DFT results

hexagonal BaPt2Ga (space group P63/mmc) by r2SCAN -> partial DOS of Ba 5d states at EF per eV and Ba atom 0.31, partial DOS of Pt 5d states at EF per eV and Pt atom 0.23, partial DOS of Ga 4s states at EF per eV and Ga atom 0.065, partial DOS of Ga 4p states at EF per eV and Ga atom 0.42
orthorhombic LaAl4 (space group Imma) by r2SCAN -> partial DOS of La 5d states at EF per eV and La atom 0.35, partial DOS of La 4f states at EF per eV and La atom 0.099, partial DOS of Al 3p states at EF per eV and Al atom 0.20
monoclinic CaEu2TaO6 (space group P21/c) by r2SCAN -> partial DOS of Ca 3d states at EF per eV and Ca atom 0.011, partial DOS of Eu 5d states at EF per eV and Eu atom 0.018, partial DOS of Eu 4f states at EF per eV and Eu atom 4.97, partial DOS of Ta 5d states at EF per eV and Ta atom 0.021, partial DOS of O 2p states at EF per eV and O atom 0.051
tetragonal ordered Hf0.5Zr0.5Co (space group P4/mmm) by r2SCAN -> partial DOS of Hf 5d states at EF per eV and Hf atom 0.51, partial DOS of Zr 4d states at EF per eV and Zr atom 0.60, partial DOS of Co 3d states at EF per eV and Co atom 0.16
orthorhombic CaMg2Ru (space group Cmcm) by r2SCAN -> partial DOS of Ca 3d states at EF per eV and Ca atom 0.26, partial DOS of Ru 4d states at EF per eV and Ru atom 0.72
MgPd4Pt (space group Cmmm) by r2SCAN -> partial DOS of Pd 4d states at EF per eV and Pd atom 1.12, partial DOS of Pt 5d states at EF per eV and Pt atom 1.30
tetragonal Ru2MnGe (space group P4/mmm) by r2SCAN -> partial DOS of Ru 4d states at EF per eV and Ru atom 0.47, partial DOS of Mn 3d states at EF per eV and Mn atom 0.39, partial DOS of Ge 4s states at EF per eV and Ge atom 0.027, partial DOS of Ge 4p states at EF per eV and Ge atom 0.052
tetragonal ordered BaCu2Sb1.5As0.5 (space group P-4m2) by r2SCAN -> partial DOS of Ba 5d states at EF per eV and Ba atom 0.19, partial DOS of Cu 3d states at EF per eV and Cu atom 0.17, partial DOS of Sb 5s states at EF per eV and Sb atom 0.023, partial DOS of Sb 5p states at EF per eV and Sb atom 0.53, partial DOS of As 4s states at EF per eV and As atom 0.045, partial DOS of As 4p states at EF per eV and As atom 0.47
Y3RhIr2Zn2Sn (space group Amm2) by r2SCAN -> partial DOS of Y 4d states at EF per eV and Y atom 0.71, partial DOS of Rh 4d states at EF per eV and Rh atom 0.56, partial DOS of Ir 5d states at EF per eV and Ir atom 0.43, partial DOS of Zn 3d states at EF per eV and Zn atom 0.011, partial DOS of Sn 5s states at EF per eV and Sn atom 0.048, partial DOS of Sn 5p states at EF per eV and Sn atom 0.78
tetragonal Ca2Pt4AuSi3 (space group P-4m2) by r2SCAN -> partial DOS of Ca 3d states at EF per eV and Ca atom 0.33, partial DOS of Pt 5d states at EF per eV and Pt atom 0.38, partial DOS of Au 5d states at EF per eV and Au atom 0.14, partial DOS of Si 3p states at EF per eV and Si atom 0.56
Ni5RuZn4 (space group P4/mmm) by r2SCAN -> partial DOS of Ni 3d states at EF per eV and Ni atom 0.59, partial DOS of Ru 4d states at EF per eV and Ru atom 1.57, partial DOS of Zn 3d states at EF per eV and Zn atom 0.011
orthorhombic NiCu3Al2 (space group Cmmm) by r2SCAN -> partial DOS of Ni 3d states at EF per eV and Ni atom 0.53, partial DOS of Cu 3d states at EF per eV and Cu atom 0.11, partial DOS of Al 3p states at EF per eV and Al atom 0.36
hexagonal ZrPdZn (space group P-62m) by r2SCAN -> partial DOS of Zr 4d states at EF per eV and Zr atom 1.06, partial DOS of Pd 4d states at EF per eV and Pd atom 0.15, partial DOS of Zn 3d states at EF per eV and Zn atom 0.010
LaZrBi3 (space group Pbcm) by r2SCAN+rVV10 -> partial DOS of La 5d states at EF per eV and La atom 0.33, partial DOS of La 4f states at EF per eV and La atom 0.076, partial DOS of Zr 4d states at EF per eV and Zr atom 0.61, partial DOS of Bi 6s states at EF per eV and Bi atom 0.020, partial DOS of Bi 6p states at EF per eV and Bi atom 0.30
rhombohedral NaSr3PtO6 (space group R-3c) by r2SCAN -> partial DOS of Sr 4d states at EF per eV and Sr atom 0.056, partial DOS of Pt 5d states at EF per eV and Pt atom 1.61, partial DOS of O 2p states at EF per eV and O atom 0.45
tetragonal La4YPd15 (space group P4/mmm) by r2SCAN -> partial DOS of La 5d states at EF per eV and La atom 0.34, partial DOS of La 4f states at EF per eV and La atom 0.028, partial DOS of Y 4d states at EF per eV and Y atom 0.29, partial DOS of Pd 4d states at EF per eV and Pd atom 0.058